{"formula": "Sr2Mg12Ag5 intermetallic", "sg": "R-3m", "xc": "DFT-r2SCAN", "real dielectric function ε_1(633 nm)": -13, "optical dielectric constant (imaginary part, 633 nm)": 13}
{"formula": "cesium silver cadmium chloride Cs3Ag2CdCl9", "sg": "P-3m1", "xc": "r2SCAN+rVV10", "real dielectric function ε_1(633 nm)": 0.79, "optical dielectric constant (imaginary part, 633 nm)": 1.1}
{"formula": "LaAgZn2Al", "sg": "Imm2", "xc": "DFT-r2SCAN", "real dielectric function ε_1(633 nm)": -4.6, "optical dielectric constant (imaginary part, 633 nm)": 15}
{"formula": "scandium telluride Sc8Te", "sg": "I4/mmm", "xc": "DFT-r2SCAN", "real dielectric function ε_1(633 nm)": -2.6, "optical dielectric constant (imaginary part, 633 nm)": 14}
{"formula": "FeCo7 intermetallic", "sg": "Immm", "xc": "DFT-r2SCAN", "real dielectric function ε_1(633 nm)": -0.55, "optical dielectric constant (imaginary part, 633 nm)": 11}
{"formula": "molybdenum antimonide MoSb", "sg": "P4/nmm", "xc": "r2SCAN+rVV10", "real dielectric function ε_1(633 nm)": 9.2, "optical dielectric constant (imaginary part, 633 nm)": 35}
{"formula": "sodium nickel phosphide NaNi4P3", "sg": "P4/mmm", "xc": "DFT-r2SCAN", "real dielectric function ε_1(633 nm)": -4.8, "optical dielectric constant (imaginary part, 633 nm)": 8.5}
{"formula": "Zr2RhZn2In6", "sg": "P4/mmm", "xc": "DFT-r2SCAN", "real dielectric function ε_1(633 nm)": 5.9, "optical dielectric constant (imaginary part, 633 nm)": 23}